With hybrid DFT (HSE06), we obtain for a N vacancy defect in wurtzite GaN (P6₃mc, #186) (most stable configuration of each charge state) (remark: not checked against measurements) a thermodynamic transition level ε(+1/0) relative to the valence band maximum at a hydrostatic volumetric strain of -1.5% of 3.131 eV, an ε(+1/0) − E_VBM at -2% biaxial (001) strain of 2.968 eV, a (+1/0) charge transition level above the VBM at -1% strain under uniaxial stress along [100], most favorable defect orientation of 3.038 eV and a (+1/0) charge transition level above the VBM at +1% strain under uniaxial stress along [100], most favorable defect orientation of 3.100 eV.
Calculations on Hg on Al's site in wurtzite AlN (P63mc) (in its lowest form at each charge) with hybrid DFT (HSE06) (remark: not checked against measurements) yield a thermodynamic transition level ε(0/-1) relative to the valence band maximum at a hydrostatic volumetric strain of -1.5% of 1.242 eV, a thermodynamic transition level ε(0/-1) relative to the valence band maximum at a hydrostatic volumetric strain of +1.5% of 1.220 eV, an ε(0/-1) − E_VBM at -2% biaxial (001) strain of 1.292 eV, an ε(0/-1) − E_VBM at +2% biaxial (001) strain of 1.130 eV, a (0/-1) charge transition level above the VBM at -1% strain under uniaxial stress along [100], most favorable defect orientation of 1.249 eV and a (0/-1) charge transition level above the VBM at +1% strain under uniaxial stress along [100], most favorable defect orientation of 1.213 eV.
With hybrid DFT (HSE06), we obtain for the complex formed by an O vacancy defect and an O vacancy defect in orthorhombic HfO₂ (Pca2₁, #29) (most stable configuration of each charge state) (remark: its two charges lie on unlike sites or axes; not checked against measurements) a thermodynamic transition level ε(-2/-4) relative to the valence band maximum at a hydrostatic volumetric strain of -1.5% of 5.462 eV, a thermodynamic transition level ε(-2/-4) relative to the valence band maximum at a hydrostatic volumetric strain of +1.5% of 5.342 eV, an ε(-2/-4) − E_VBM at -2% biaxial (001) strain of 5.436 eV, an ε(-2/-4) − E_VBM at +2% biaxial (001) strain of 5.325 eV, a thermodynamic transition level ε(-2/-4) relative to the valence band maximum, uniaxial stress along [100] giving -1% strain of 5.386 eV and a thermodynamic transition level ε(-2/-4) relative to the valence band maximum, uniaxial stress along [100] giving +1% strain of 5.413 eV.
Calculations on Si on Al's site next to a vacancy of O in alpha-Al2O3 (R-3c) (in its lowest form at each charge) with hybrid DFT (HSE06) (remark: the supercell may bias an open shell's anisotropy; not checked against measurements) yield a thermodynamic transition level ε(-1/-2) relative to the valence band maximum at a hydrostatic volumetric strain of -1.5% of 7.040 eV, a thermodynamic transition level ε(-1/-2) relative to the valence band maximum at a hydrostatic volumetric strain of +1.5% of 6.788 eV, an ε(-1/-2) − E_VBM at -2% biaxial (001) strain of 7.314 eV, an ε(-1/-2) − E_VBM at +2% biaxial (001) strain of 6.343 eV, a (-1/-2) charge transition level above the VBM at -1% strain under uniaxial stress along [100], most favorable defect orientation of 6.994 eV and a (-1/-2) charge transition level above the VBM at +1% strain under uniaxial stress along [100], most favorable defect orientation of 6.872 eV.
Calculations on interstitial N in Si-I (most stable configuration of each charge state) with hybrid DFT (HSE06) yield a thermodynamic transition level ε(+1/0) relative to the valence band maximum at a hydrostatic volumetric strain of -1.5% of 0.473 eV, a thermodynamic transition level ε(+1/0) relative to the valence band maximum at a hydrostatic volumetric strain of +1.5% of 0.505 eV, an ε(+1/0) − E_VBM at -2% (001) biaxial strain, lowest-energy orientation of 0.349 eV, an ε(+1/0) − E_VBM at +2% (001) biaxial strain, lowest-energy orientation of 0.349 eV, a (+1/0) charge transition level above the VBM at -1% strain under uniaxial stress along [110], most favorable defect orientation of 0.413 eV and a (+1/0) charge transition level above the VBM at +1% strain under uniaxial stress along [110], most favorable defect orientation of 0.454 eV.
With hybrid DFT (HSE06), we obtain for a vacancy of C in 3C-SiC (F-43m) (in its lowest form at each charge) (remark: not checked against measurements) a thermodynamic transition level ε(+2/+1) relative to the valence band maximum at a hydrostatic volumetric strain of -1.5% of 1.713 eV, a thermodynamic transition level ε(+2/+1) relative to the valence band maximum at a hydrostatic volumetric strain of +1.5% of 1.754 eV, an ε(+2/+1) − E_VBM at -2% (001) biaxial strain, lowest-energy orientation of 1.343 eV, an ε(+2/+1) − E_VBM at +2% (001) biaxial strain, lowest-energy orientation of 1.513 eV, a (+2/+1) charge transition level above the VBM at -1% strain under uniaxial stress along [110], most favorable defect orientation of 1.587 eV and a (+2/+1) charge transition level above the VBM at +1% strain under uniaxial stress along [110], most favorable defect orientation of 1.667 eV.
Calculations on Ir on Zr's site in monoclinic ZrO2 (P21/c) (in its lowest form at each charge) with hybrid DFT (HSE06) (remark: the supercell may bias an open shell's anisotropy; not checked against measurements) yield a thermodynamic transition level ε(0/-1) relative to the valence band maximum at a hydrostatic volumetric strain of -1.5% of 2.645 eV, a thermodynamic transition level ε(0/-1) relative to the valence band maximum at a hydrostatic volumetric strain of +1.5% of 2.583 eV, an ε(0/-1) − E_VBM at -2% biaxial (001) strain of 2.824 eV, an ε(0/-1) − E_VBM at +2% biaxial (001) strain of 2.481 eV, a thermodynamic transition level ε(0/-1) relative to the valence band maximum, uniaxial stress along [100] giving -1% strain of 2.650 eV and a thermodynamic transition level ε(0/-1) relative to the valence band maximum, uniaxial stress along [100] giving +1% strain of 2.560 eV.
Calculations on Cd substituting for Si in β-Si₃N₄ (P6₃/m, #176) (most stable configuration of each charge state) with hybrid DFT (HSE06) (remark: the spin is unsure; the supercell may bias an open shell's anisotropy; not checked against measurements) yield a thermodynamic transition level ε(0/-1) relative to the valence band maximum at a hydrostatic volumetric strain of -1.5% of 0.709 eV, a thermodynamic transition level ε(0/-1) relative to the valence band maximum at a hydrostatic volumetric strain of +1.5% of 0.710 eV, an ε(0/-1) − E_VBM at -2% biaxial (001) strain of 0.727 eV, an ε(0/-1) − E_VBM at +2% biaxial (001) strain of 0.701 eV, a (0/-1) charge transition level above the VBM at -1% strain under uniaxial stress along [100], most favorable defect orientation of 0.710 eV and a (0/-1) charge transition level above the VBM at +1% strain under uniaxial stress along [100], most favorable defect orientation of 0.746 eV.
With hybrid DFT (HSE06), we obtain for interstitial Cu in alpha-quartz SiO₂ (P3₂21, #154) (most stable configuration of each charge state) (remark: a doubtful state; not checked against measurements) a thermodynamic transition level ε(+1/-1) relative to the valence band maximum at a hydrostatic volumetric strain of -1.5% of 5.805 eV, a thermodynamic transition level ε(+1/-1) relative to the valence band maximum at a hydrostatic volumetric strain of +1.5% of 5.703 eV, an ε(+1/-1) − E_VBM at -2% biaxial (001) strain of 5.941 eV, a (+1/-1) charge transition level above the VBM at -1% strain under uniaxial stress along [100], most favorable defect orientation of 5.811 eV and a (+1/-1) charge transition level above the VBM at +1% strain under uniaxial stress along [100], most favorable defect orientation of 5.697 eV.
Calculations on Si substituting for Y in C-type Y₂O₃ (most stable configuration of each charge state) with hybrid DFT (HSE06) (remark: not checked against measurements) yield a thermodynamic transition level ε(+1/-1) relative to the valence band maximum at a hydrostatic volumetric strain of -1.5% of 4.772 eV, a thermodynamic transition level ε(+1/-1) relative to the valence band maximum at a hydrostatic volumetric strain of +1.5% of 4.612 eV, an ε(+1/-1) − E_VBM at -2% (001) biaxial strain, lowest-energy orientation of 4.783 eV, an ε(+1/-1) − E_VBM at +2% (001) biaxial strain, lowest-energy orientation of 4.560 eV, a (+1/-1) charge transition level above the VBM at -1% strain under uniaxial stress along [110], most favorable defect orientation of 4.672 eV and a (+1/-1) charge transition level above the VBM at +1% strain under uniaxial stress along [110], most favorable defect orientation of 4.647 eV.
Calculations on B substituting for Si in sinoite (Si₂N₂O) (most stable configuration of each charge state) with hybrid DFT (HSE06) (remark: the supercell may bias an open shell's anisotropy; not checked against measurements) yield a thermodynamic transition level ε(0/-1) relative to the valence band maximum at a hydrostatic volumetric strain of -1.5% of 1.097 eV, a thermodynamic transition level ε(0/-1) relative to the valence band maximum at a hydrostatic volumetric strain of +1.5% of 1.044 eV, an ε(0/-1) − E_VBM at -2% biaxial (001) strain of 1.204 eV, an ε(0/-1) − E_VBM at +2% biaxial (001) strain of 1.015 eV, a thermodynamic transition level ε(0/-1) relative to the valence band maximum, uniaxial stress along [100] giving -1% strain of 1.100 eV and a thermodynamic transition level ε(0/-1) relative to the valence band maximum, uniaxial stress along [100] giving +1% strain of 1.033 eV.
With hybrid DFT (HSE06), we obtain for Hg on C's site in C (Fd-3m) (in its lowest form at each charge) (remark: the spin is unsure) a thermodynamic transition level ε(+1/0) relative to the valence band maximum at a hydrostatic volumetric strain of -1.5% of 1.723 eV, a thermodynamic transition level ε(+1/0) relative to the valence band maximum at a hydrostatic volumetric strain of +1.5% of 1.690 eV, an ε(+1/0) − E_VBM at -2% (001) biaxial strain, lowest-energy orientation of 1.426 eV, an ε(+1/0) − E_VBM at +2% (001) biaxial strain, lowest-energy orientation of 1.302 eV, a (+1/0) charge transition level above the VBM at -1% strain under uniaxial stress along [110], most favorable defect orientation of 1.613 eV and a (+1/0) charge transition level above the VBM at +1% strain under uniaxial stress along [110], most favorable defect orientation of 1.526 eV.